With PBEsol ΔSCF on r2SCAN+rVV10 geometries, we obtain for a surface O atom (bonded to H and Si, and to Zn of the adsorbate; donating an H bond to O; 1.2 Å below the adsorbate-free surface's top heavy atom) beside the adsorbed product of the step O-H* + O-ZnMe* → (O)2Zn* + CH4 (earlier: ZnMe2 binds at O-H and loses Me as CH4) on SiO2 (amorphous, 4.1 surface OH per nm²) (adsorbed at an areal density of 0.69/nm²) (remark: its lab check passed, but had no case like this; one small patch, and a learned potential made the glass; the surface is metastable, as it has a lower form; the product may have lower forms) a BE(O 1s) relative to E_vac of the surface prior to adsorption (single-line experimental calibration) of 538.56 eV and an O 1s CLS relative to the substrate component of 0.40 eV. With r2SCAN+rVV10, we obtain for an unsupported 8-cation-layer (011) slab cleaved from ferroelectric o-Hf0.5Zr0.5O2 (Pca21) (polar axis along c, alternating Hf/Zr layers, 3 extra O per 37 Å² on each face, bound as peroxide) (remark: not checked against measurements) an effective co-ordination number of cation layer 1, counting inwards from the face with positive bound polarisation charge of 6.6, an effective co-ordination number of cation layer 2, counting inwards from the face with positive bound polarisation charge of 7.0, an effective co-ordination number of cation layer 3, counting inwards from the face with positive bound polarisation charge of 6.2, an effective co-ordination number of cation layer 4, counting inwards from the face with positive bound polarisation charge of 6.5, an effective co-ordination number of cation layer 5, counting inwards from the face with positive bound polarisation charge of 6.3 and an effective co-ordination number of cation layer 6, counting inwards from the face with positive bound polarisation charge of 6.4. Calculations on a defect pair of a vacancy on the Ga sublattice and Ca incorporated on the Ga sublattice in beta-Ga2O3 (Ga sites: CN = 4 to O, d_avg = 1.84 Å, and CN = 6 to O, d_avg = 2.00 Å, M = 0 μB (q = -2), 1 μB (q = -3), metastable at q = -2) with HSE06 + one-dimensional multiphonon theory (remark: one charge is never the lowest (negative U); may be a broken-symmetry spin state; the pair isn't bound at some charges; an unsure charge correction; the carrier's state changes on the way, so the curve is extrapolated; the carrier changes its orbital on the way; from an extrapolated curve; such values missed their lab check badly, and real capture can be far faster) yield a σn(T = 300 K) for direct multiphonon capture of an electron at a defect of charge -2 of 2.5e-21 cm², a σn(T = 150 K) for direct multiphonon capture of an electron at a defect of charge -2 of 5.7e-23 cm², a σn(T = 450 K) for direct multiphonon capture of an electron at a defect of charge -2 of 2.5e-20 cm², a Cn (300 K, direct multiphonon capture, defect charge q = -2 before capture) of 5.5e-14 cm³/s and an Eσ for electron capture near 300 K, initial charge state q = -2 of 0.15 eV. With PBEsol on rescaled r2SCAN geometries, we obtain for a free-standing 0.8 nm thick (100) film of CuAl2 (I4/mcm) (8 atomic layers, both faces Al-terminated and cut 1.09 Å above the next Al layer, with 3.5 Cl atoms/nm² adsorbed in an ordered layer on the top face, 300 K, current along [010]) (remark: not checked against measurements) a ballistic conductance per unit width for a Fermi level shift of -0.2 eV of 7.23 G₀/nm, a ballistic conductance per unit width for a Fermi level shift of -0.1 eV of 7.66 G₀/nm, a ballistic conductance per unit width for a Fermi level shift of +0.1 eV of 7.97 G₀/nm and a ballistic conductance per unit width for a Fermi level shift of +0.2 eV of 7.72 G₀/nm. With ωB97M-V/C-PCM//B3LYP-D4, we obtain for the attack of the HO2⁻ anion on the Si-N bond of the silicon nitride model cluster Si(NH2)F2-N(SiH3)2 in aqueous solution, cleaving it with the O-O bond of the anion preserved (3 additional explicit water molecules, 1 M etchant, associative mechanism) (remark: this method missed its lab check; in ωB97M-V/SMD it lies below a neighboring minimum, so is no barrier from that side) a ΔG(isolated reactants → TS4 with 2 H transfers) at 25 °C of -12.3 kJ/mol. With harmonic transition-state theory on optB88-vdW//rev-vdW-DF2, we obtain for CH3CH2CH2* → CH3CH2CH* + H* on Al/Cu-terminated η2-CuAl(001) (axes b < c < a) (remark: the same calculation in rev-vdW-DF2 missed its lab check on barriers; the barrier may be too low, as DFT didn't follow the whole path) a log₁₀ of the forward rate constant kf (s⁻¹) at 200 °C of -5.9, a log₁₀ of the forward rate constant kf (s⁻¹) at 300 °C of -2.6, a log₁₀ of the forward rate constant kf (s⁻¹) at 400 °C of -0.3 and a base-10 logarithm of the per-site reverse rate constant in s⁻¹ at 300 °C and unit coverages of 0.4. Calculations on an O atom (bonded to 1 In and 2 Zn; 2.08 Å from the defect) at an O vacancy (charge 0; the missing O was bonded to 2 In and 1 Zn; nearest metals In at 1.5 Å, In at 1.9 Å, Zn at 2.1 Å, Zn at 3.6 Å and In at 3.6 Å) in a-InZnO (In:Zn = 2:1) with r²SCAN (remark: such values missed their lab check; a learned potential made the glass; includes a lasting rearrangement of the glass) yield an oxygen-17 quadrupolar coupling C_Q of 4.65 MHz and a η (EFG) of 0.49. Calculations on a free-standing 0.5 nm thick (100) film of Al2Sc (Fd-3m) (5 atomic layers, both faces Al-terminated) with r²SCAN yield a DOS at EF of 0.333 states/(eV atom). Calculations on a substitutional Fe atom in C (Fd-3m) (charge +1, spin 1/2, about D2d symmetry, nucleus: C with 4 C at 1.54 to 1.55 Å, 2.96 Å from the atom with the most spin, mean of 12 alike) with HSE06 yield a ¹³C isotropic hyperfine parameter a_iso of -1.29 MHz, an anisotropic ¹³C HFC A_aniso (A∥ = A_iso + 2A_aniso) of 0.94 MHz, a Voronoi atomic spin population ρ of -0.001 electrons and a spin-up minus spin-down p occupation in the atom's PAW sphere of -0.001 electrons. With PBEsol on HSE06 geometries, we obtain for Os on Ti's site in tetragonal SrTiO3 (I4/mcm) (charge 0, spin 1, about C1 symmetry, nucleus: Os with 6 O at 1.93 to 2.00 Å, part of the defect and with the most spin) (remark: transition-metal guests' couplings missed their lab check; much of the isotropic part may be the PAW potential's error; the PAW potential made test molecules' isotropic parts too large; some of the distortion may be the host's own; the orbital term is left out, and may be large; the isotropic part lacks core polarization) a ¹⁸⁹Os HFC constant a_iso of -197 MHz. Calculations on defect complex of Al_In and F near the interface of amorphous HfO2 on amorphous In2O3 (within non-crystalline In2O3, 0.3 Å from interface no. 1) with TASK (remark: one site in one model; one charge is only metastable; the glass itself may hold the carrier; the passivant doesn't stay bonded at the defect; includes a wider rearrangement of the stack; involves a charge at which the stack's own anions bond to each other; its depth differs with its charge; the same calculation in HSE06 missed its lab check) yield a (+1/0) charge transition level above the VBM of amorphous In2O3 of -0.19 eV. Calculations on an ordered monolayer of the alkyne C12H5F17 (R-C≡CH → RCC* + ½ H2, R = 1H,1H,2H,2H-perfluorodecyl) on bare Co(0001) (3.81 molecules per nm², 2 per cell) with r2SCAN+rVV10 on rev-vdW-DF2 geometries (remark: this kind of calculation missed its lab check; such changes were mostly too negative) yield a ΔΦ of 0.68 eV.